Task: estimate the rSCAN result for a nanosheet of PtSSe.
Answer: calculated band gap 1.72 eV

Q: What does HSEsol give for cubic LaAlO3 (space group Pm-3m)?
A: The calculated band gap is 4.82 eV.
Experiment gives LaAlO3 (perovskite) a band gap of 5.6 eV (d-state bandgap).

Task: estimate the WC result for C15 HfV2 (space group Fd-3m).
Answer: calculated band gap 0.00 eV
In the lab, it shows a band gap of 0 eV (C15 Laves (MgCu2 type), a metal, no gap).

Q: What does LDA give for trigonal IrNiCu2 (space group P3m1)?
A: The calculated band gap is 0.00 eV.

Q: What does SCAN give for trigonal Au2Ni2Pd2InGe (space group P3m1) (superlattice with 1/1 periodicity)?
A: The calculated band gap is 0.00 eV.

Task: estimate the PBE0@PBE result for tetragonal ordered MgSe0.5S0.5 (space group P4/nmm) (superlattice with 4/4 periodicity).
Answer: calculated band gap 3.74 eV

Task: estimate the RPBE result for trigonal ZnCdHg4S2Te4 (space group P3m1) (superlattice with 1/1 periodicity).
Answer: calculated band gap 0.00 eV

Task: estimate the PBE result for tetragonal AlInB2Sb4 (space group P-4m2) (superlattice with 1/1 periodicity).
Answer: calculated band gap 0.00 eV

Task: estimate the LAK result for rutile HfO2 (space group P42/mnm).
Answer: calculated band gap 4.68 eV
As measured, HfO2 (phase not stated) has a band gap of 6.0 eV.

Q: What does LDA give for a sheet of MoS2 (two layers, turned 180°, S over Mo)?
A: The calculated band gap is 1.15 eV.

Q: What does PBEsol0 give for zinc blende AlN?
A: The calculated band gap is 5.20 eV.
Measurements on it find a band gap of 5.4 eV (zincblende, 0 K).

Task: estimate the WC result for CuAu-ordered GaAs0.5P0.5 (space group P-4m2) (superlattice with 1/1 periodicity).
Answer: calculated band gap 0.96 eV
When GaAs0.5P0.5 (alloy, F-43m) is measured, the band gap is 2.05 eV.